Task: estimate the r2SCAN on r2SCAN+rVV10 geometries result for a surface Ge atom (bonded to 3 Ge, and to Zr of the adsorbate; 0.3 Å below the adsorbate-free surface's top heavy atom) beside intact adsorbed ZrCl4 on bare Ge(100), with buckled dimers (p(2×2)) (coverage 0.78 per nm²).
Answer: Bader charge of Ge (ground state) -0.17 e and Bader charge of Ge (with the core hole, counting its charge) -0.46 e